Simulation summary

Formula	Case	Theory	Remark	Segregation energy from a substitutional site in bulk RuAl (negative if bound) [eV]
Ni substituting for Al at the Σ3 (111)[1-10] symmetric tilt grain boundary in RuAl with the CsCl structure	segregation site: most open Al, boundary area per solute atom = 0.62 nm²	r2SCAN	not checked against measurements	-0.22